GaSnON [Pca21]
functional: r2SCAN+rVV10
density-of-states mass m_d* for holes: 1.2 m₀
effective DOS N_v (T = 300 K): 3.5e+19 cm⁻³
splitting of the top two valence bands: 0.57 eV

Ag3I2F [Cmcm]
functional: r2SCAN+rVV10
density-of-states mass m_d* for holes: 3.2 m₀
effective DOS N_v (T = 300 K): 1.4e+20 cm⁻³
splitting of the top two valence bands: 0.11 eV

AlHCl4 [C2/c]
functional: r2SCAN+rVV10
density-of-states mass m_d* for holes: 6.7 m₀
effective DOS N_v (T = 300 K): 4.4e+20 cm⁻³
splitting of the top two valence bands: 0.00 eV

TmLuS2Br2 [Pmm2]
functional: r2SCAN+rVV10
density-of-states mass m_d* for holes: 1.2 m₀
effective DOS N_v (T = 300 K): 3.3e+19 cm⁻³
splitting of the top two valence bands: 0.01 eV

PoS2 [C2/m]
functional: r2SCAN+rVV10
density-of-states mass m_d* for holes: 0.55 m₀
effective DOS N_v (T = 300 K): 1e+19 cm⁻³
splitting of the top two valence bands: 0.55 eV

SrCl2·2H2O [C2/c]
functional: r2SCAN+rVV10
density-of-states mass m_d* for holes: 3.5 m₀
effective DOS N_v (T = 300 K): 1.6e+20 cm⁻³
splitting of the top two valence bands: 0.19 eV

SrCl6F2 [P-1]
functional: r2SCAN+rVV10
density-of-states mass m_d* for holes: 3.0 m₀
effective DOS N_v (T = 300 K): 1.3e+20 cm⁻³
splitting of the top two valence bands: 0.21 eV

GeVTe4 [Cmc21]
functional: r2SCAN+rVV10
density-of-states mass m_d* for holes: 1.6 m₀
effective DOS N_v (T = 300 K): 5e+19 cm⁻³
separation of the two highest valence bands in the VBM spin channel: 0.01 eV

SbOF3 [Cmcm]
functional: r2SCAN+rVV10
density-of-states mass m_d* for holes: 4.6 m₀
effective DOS N_v (T = 300 K): 2.5e+20 cm⁻³
splitting of the top two valence bands: 0.28 eV

Bi2HgF12 [P-1]
functional: r2SCAN+rVV10
density-of-states mass m_d* for holes: 15 m₀
effective DOS N_v (T = 300 K): 1.4e+21 cm⁻³
splitting of the top two valence bands: 0.09 eV

Ti(H2PO4)(PO4) [P21/c]
functional: r2SCAN+rVV10
density-of-states mass m_d* for holes: 7.9 m₀
effective DOS N_v (T = 300 K): 5.5e+20 cm⁻³
splitting of the top two valence bands: 0.00 eV

HoSbBr6 [C2]
functional: r2SCAN+rVV10
density-of-states mass m_d* for holes: 3.9 m₀
effective DOS N_v (T = 300 K): 1.9e+20 cm⁻³
splitting of the top two valence bands: 0.76 eV

BiHgO2Cl [P21/m]
functional: r2SCAN+rVV10
density-of-states mass m_d* for holes: 9.6 m₀
effective DOS N_v (T = 300 K): 7.5e+20 cm⁻³
splitting of the top two valence bands: 0.00 eV

C12H11CdN9O3 [C2]
functional: r2SCAN+rVV10
density-of-states mass m_d* for holes: 11 m₀
effective DOS N_v (T = 300 K): 9.6e+20 cm⁻³
splitting of the top two valence bands: 0.00 eV

DySbI6 [C2]
functional: r2SCAN+rVV10
density-of-states mass m_d* for holes: 3.1 m₀
effective DOS N_v (T = 300 K): 1.4e+20 cm⁻³
splitting of the top two valence bands: 0.32 eV

KSbI4 [C2/m]
functional: r2SCAN+rVV10
density-of-states mass m_d* for holes: 1.7 m₀
effective DOS N_v (T = 300 K): 5.3e+19 cm⁻³
splitting of the top two valence bands: 0.28 eV